gallium nitride (GaN), magnesium–manganese defect pair (MgGa–MnGa), charge 0, spin 3/2, about Cs symmetry, nucleus: Mg with 4 N at 2.02 to 2.12 Å, part of the defect, 3.18 Å from the atom with the most spin by PBEsol on HSE06 geometries (remark: the isotropic part lacks core polarization) → ²⁵Mg isotropic hyperfine coupling constant -0.66 MHz, ²⁵Mg axial hyperfine parameter b (A∥ = a + 2b) -0.14 MHz
aluminum nitride (AlN), calcium–magnesium defect pair (CaAl–MgAl), charge +1, spin 3/2, about Cs symmetry, nucleus: Mg with 4 N at 1.98 to 2.11 Å, part of the defect, 2.11 Å from the atom with the most spin by r2SCAN on HSE06 geometries (remark: a state with opposed spins is lower; the ground state is unsure; the isotropic part lacks core polarization) → ²⁵Mg isotropic hyperfine coupling constant 1.53 MHz, ²⁵Mg axial hyperfine parameter b (A∥ = a + 2b) -0.27 MHz
MgO (Fm-3m), Ga on Mg's site next to a vacancy of Mg, charge +2, spin 3/2, about C2v symmetry, nucleus: Mg with 6 O at 2.03 to 2.20 Å, 4.78 Å from the atom with the most spin, mean of 2 alike by DD-PBE0 on HSE06 geometries (remark: the isotropic part lacks core polarization) → ²⁵Mg isotropic hyperfine coupling constant 1.35 MHz, ²⁵Mg axial hyperfine parameter b (A∥ = a + 2b) -0.23 MHz
θ-Al2O3 (C2/m), Mg on Al's site next to Mg on Al's site, charge 0, spin 1, on the Al site with 6 O at a mean 1.93 Å and the Al site with 6 O at a mean 1.93 Å, about Ci symmetry, nucleus: Mg with 6 O at 1.96 to 2.13 Å, part of the defect, 2.13 Å from the atom with the most spin, mean of 2 alike by PBEsol on HSE06 geometries (remark: the isotropic part lacks core polarization) → ²⁵Mg isotropic hyperfine coupling constant 0.90 MHz, ²⁵Mg axial hyperfine parameter b (A∥ = a + 2b) -0.09 MHz
alpha-quartz GeO2 (#152), substitutional magnesium impurity at the germanium site (MgGe), charge +1, spin 3/2, about C2 symmetry, nucleus: Mg with 4 O at 1.90 to 1.97 Å, part of the defect, 1.97 Å from the atom with the most spin by DD-PBE0 on HSE06 geometries (remark: a lower, rearranged state exists; the ground state is unsure; the isotropic part lacks core polarization) → ²⁵Mg isotropic hyperfine coupling constant 4.84 MHz, ²⁵Mg axial hyperfine parameter b (A∥ = a + 2b) -0.07 MHz
bixbyite In2O3, magnesium–nitrogen defect pair (MgIn–NO), charge +1, spin 1/2, on the In site with 6 O at a mean 2.19 Å, about C1 symmetry, nucleus: Mg with 5 O at 2.02 to 2.12 Å and 1 N at 2.34 Å, part of the defect, 2.34 Å from the atom with the most spin by DD-PBE0 on HSE06 geometries (remark: the isotropic part lacks core polarization) → ²⁵Mg isotropic hyperfine coupling constant 4.72 MHz, ²⁵Mg axial hyperfine parameter b (A∥ = a + 2b) -0.30 MHz
β-Si3N4, magnesium–oxygen defect pair (Mg(Si)–O(i)), charge -1, spin 1/2, about Cs symmetry, nucleus: Mg with 4 N at 1.91 to 2.22 Å and 1 O at 2.25 Å, part of the defect, 2.25 Å from the atom with the most spin by PBEsol on HSE06 geometries (remark: the isotropic part lacks core polarization) → ²⁵Mg isotropic hyperfine coupling constant 1.33 MHz, ²⁵Mg axial hyperfine parameter b (A∥ = a + 2b) -0.30 MHz
C (Fd-3m), Mg on C's site next to interstitial H, charge 0, spin 1/2, about Cs symmetry, nucleus: Mg with 1 H at 1.56 Å and 10 C at 1.80 to 2.49 Å, part of the defect, 1.8 Å from the atom with the most spin by HSE06 (remark: the isotropic part lacks core polarization) → ²⁵Mg isotropic hyperfine coupling constant 15.6 MHz, ²⁵Mg axial hyperfine parameter b (A∥ = a + 2b) -7.45 MHz